First-principles data

ordered Sc0.25Ga0.5Al0.25N (Cmmm, No. 65) | PBEsol | energy of formation -0.9 eV/atom
Ca2MnNi2 (C2/m, No. 12) | LDA (remark: doubtful: it includes the strain energy of another functional's geometry) | energy of formation 0.0 eV/atom